Computed values

TiHfZr2 [Cmmm] by OFR2 => DOS within ~0.2 eV of EF 1.512 states/eV per atom, mean Fermi velocity ⟨vF⟩ 3.984 10⁵ m/s
CsCl-type PdIn, +1.5% [111] uniaxial strain by LDA+SOC => DOS within ~0.2 eV of EF 0.344 states/eV per atom, mean Fermi velocity ⟨vF⟩ 10.06 10⁵ m/s, strain-induced change in total energy 1.591 meV per atom, uniaxial tensile stress (negative in compression) 2.212 GPa
HfGaSi [No. 74] by HISS => DOS within ~0.2 eV of EF 0.490 states/eV per atom
Ta2GaC [No. 160] by LAK => DOS within ~0.2 eV of EF 0.312 states/eV per atom, mean Fermi velocity ⟨vF⟩ 6.008 10⁵ m/s